{"formula": "bare CoSi2(111), ending in a Si-Co-Si trilayer", "case": "surface Co atom (bonded to 7 Si, and to Si of the adsorbate; 0.5 Å below the adsorbate-free surface's top heavy atom) beside intact adsorbed SiCl2, coverage 0.91 per nm²", "xc": "PBEsol ΔSCF on r2SCAN+rVV10 geometries", "remark": "its lab check passed, but had no case like this", "Co 2p3/2 relative binding energy (substrate line set to zero) [eV]": 0.00}
{"formula": "clean Co(0001)", "case": "surface Co atom (bonded to 9 Co, and to O of the adsorbate; 0.2 Å above the adsorbate-free surface's top heavy atom) beside intact adsorbed HCOOH, coverage 1.19 × 10¹⁴ cm⁻²", "xc": "PBEsol ΔSCF on r2SCAN+rVV10 geometries", "remark": "about the mean of a spin-split line", "Co 2p3/2 relative binding energy (substrate line set to zero) [eV]": -0.13}